[DFT (r2SCAN)] cubic BAs: density = 5.20 g/cm³, energy above competing phases = 19 meV/atom, cohesive energy = 4.63 eV/atom; vs lab value: density = 5.22 g/cm³
[DFT (r2SCAN)] PdTe (Fm-3m): net moment = 0.0 μB/atom
[DFT (r2SCAN)] AlBa₄Si₃ (Amm2): spin polarisation of the current, negative for the minority spin = 0.0 %, lowest plasma frequency of any direction = 0.80 eV, highest plasma frequency of any direction = 1.88 eV, resistivity times mean free path = 56.8 10⁻¹⁶ Ω m², resistivity times mean free path, along the best axis = 40.6 10⁻¹⁶ Ω m², resistivity times mean free path, along the worst axis = 164.2 10⁻¹⁶ Ω m²
[r2SCAN+rVV10] Cu₄Na₃Se₄ (C2/m): density = 5.01 g/cm³, energy above competing phases = -34 meV/atom, cohesive energy = 3.47 eV/atom, states at Fermi level = 0.30 per eV per atom